| Crystal | Method | Remark | Result |
|---|---|---|---|
| amorphous Mg50Al45Si5 oxide | DFT (r2SCAN) | a learned potential made the glass | E_form -2.967 eV/atom |
| amorphous Ge16Ag13Te42Se29 | r2SCAN with HSE06's shift | a learned potential made the glass | index of refraction at 1550 nm 4.187 |
| amorphous As41Ag5Se54 | r2SCAN with HSE06's shift | a learned potential made the glass | index of refraction at 1550 nm 3.090 |
| amorphous (ZrO2)0.391(Ta2O5)0.183(TiO2)0.367(GeO2)0.059 | r2SCAN with HSE06's shift | a learned potential made the glass | computed optical gap E_opt from Tauc extrapolation 4.39 eV; index of refraction at 633 nm 2.194 |
| amorphous (SiO2)0.793(Li2O)0.149(ZnO)0.057 | DFT (r2SCAN) | a learned potential made the glass | static relative permittivity 5.29 |
| amorphous Al63Y29P8 oxide | r2SCAN+rVV10 | a learned potential made the glass | material density 3.739 g cm⁻³; Young modulus 120 GPa; mean cation coordination number 4.96; bond length averaged over all bonds 1.972 Å; E_form -3.36 eV/atom |
| amorphous Al0.51Si0.49O0.873N0.582 | hybrid DFT (HSE06) | a learned potential made the glass | computed electronic band gap taking tail states into account 4.02 eV |
| amorphous (In2O3)0.292(Ga2O3)0.168(WO3)0.277(ZnO)0.263 | r2SCAN+rVV10 | a learned potential made the glass | material density 6.380 g cm⁻³; Young modulus 87.2 GPa; mean cation coordination number 5.06; bond length averaged over all bonds 2.015 Å; E_form -1.93 eV/atom |
| amorphous Al67Sc33 oxide | r2SCAN+rVV10 | a learned potential made the glass | material density 3.388 g cm⁻³; Young modulus 149 GPa; mean cation coordination number 4.99; bond length averaged over all bonds 1.923 Å; E_form -3.42 eV/atom |
| amorphous Ge10Si37Se53 (at.%) | r2SCAN with HSE06's shift | a learned potential made the glass | index of refraction at 1550 nm 2.531 |
| amorphous Si67B17Li16 oxide | r2SCAN with HSE06's shift | a learned potential made the glass | computed optical gap E_opt from Tauc extrapolation 7.50 eV; index of refraction at 633 nm 1.485 |
| amorphous Ge7As15Se78 (at.%) | DFT (r2SCAN) | a learned potential made the glass | static relative permittivity 9.44 |
| amorphous (In2O3)0.653(ZnO)0.182(ZrO2)0.165 | DFT (r2SCAN) | a learned potential made the glass | static relative permittivity 15.8 |
| amorphous As40Te42Se18 (at.%) | r2SCAN+rVV10 | a learned potential made the glass | material density 5.075 g cm⁻³; Young modulus 17.6 GPa; ⟨CN⟩ 2.43; bond length averaged over all bonds 2.586 Å; E_form 0.0733 eV/atom |
| amorphous Ta92Sc8 oxide | DFT (r2SCAN) | a learned potential made the glass | static relative permittivity 18.0 |
| amorphous (SnO2)0.674(Ga2O3)0.128(HfO2)0.163(In2O3)0.035 | r2SCAN with HSE06's shift | a learned potential made the glass | computed optical gap E_opt from Tauc extrapolation 2.79 eV; index of refraction at 633 nm 2.036 |
| amorphous (Ta2O5)0.418(TiO2)0.582 | r2SCAN+rVV10 | a learned potential made the glass | material density 6.444 g cm⁻³; Young modulus 104 GPa; mean cation coordination number 5.72; bond length averaged over all bonds 1.957 Å; E_form -3.12 eV/atom |
| amorphous Zn66Hf25Al9 oxide | r2SCAN with HSE06's shift | a learned potential made the glass | index of refraction at 633 nm 1.991 |
| amorphous Si19Sb12Se54S15 (at.%) | r2SCAN with HSE06's shift | a learned potential made the glass; this method failed a lab check: Tauc gap, between like materials | computed optical gap E_opt from Tauc extrapolation 1.93 eV |
| amorphous Ge27Te24Se39S10 (at.%) | r2SCAN with HSE06's shift | a learned potential made the glass; this method failed a lab check: Tauc gap, between like materials | computed optical gap E_opt from Tauc extrapolation 1.12 eV |
| amorphous (HfO2)0.646(ZrO2)0.236(TiO2)0.092(Al2O3)0.026 | DFT (r2SCAN) | a learned potential made the glass | static relative permittivity 20.1 |
| amorphous Ga30As6Te64 (at.%) | r2SCAN with HSE06's shift | a learned potential made the glass; this method failed a lab check: Tauc gap, between like materials | computed optical gap E_opt from Tauc extrapolation 0.806 eV |
| amorphous Ge23As17Se60 | DFT (r2SCAN) | a learned potential made the glass | static relative permittivity 9.11 |
| amorphous (HfO2)0.506(TiO2)0.345(Nb2O5)0.149 | DFT (r2SCAN) | a learned potential made the glass | static relative permittivity 20.8 |
| amorphous Ag5Ge9Te66S20 (at.%) | r2SCAN with HSE06's shift | a learned potential made the glass | index of refraction at 1550 nm 4.293 |
| amorphous (SiO2)0.534(Al2O3)0.242(SrO)0.224 | r2SCAN+rVV10 | a learned potential made the glass | material density 2.944 g cm⁻³; Young modulus 75.7 GPa; mean cation coordination number 4.59; bond length averaged over all bonds 1.943 Å; E_form -3.15 eV/atom |
| amorphous (ZrO2)0.802(Ta2O5)0.13(HfO2)0.068 | DFT (r2SCAN) | a learned potential made the glass | static relative permittivity 21.8 |
| amorphous Hf55Zr38Pb7 oxide | DFT (r2SCAN) | a learned potential made the glass | static relative permittivity 20.8 |
| amorphous Zr45Hf34Y21 oxynitride with 8% N | r2SCAN with HSE06's shift | a learned potential made the glass | computed optical gap E_opt from Tauc extrapolation 4.28 eV; index of refraction at 633 nm 2.186 |
| amorphous (Al2O3)0.418(SrO)0.582 | r2SCAN+rVV10 | a learned potential made the glass | material density 3.618 g cm⁻³; Young modulus 79.8 GPa; mean cation coordination number 5.06; bond length averaged over all bonds 2.199 Å; E_form -3.25 eV/atom |
| amorphous Ge26Si34Se40 (at.%) | r2SCAN+rVV10 | a learned potential made the glass | material density 3.953 g cm⁻³; Young modulus 45.2 GPa; ⟨CN⟩ 3.20; bond length averaged over all bonds 2.389 Å; E_form -0.106 eV/atom |
| amorphous (HfO2)0.561(Al2O3)0.237(La2O3)0.201 | r2SCAN with HSE06's shift | a learned potential made the glass | computed optical gap E_opt from Tauc extrapolation 5.72 eV; index of refraction at 633 nm 1.954 |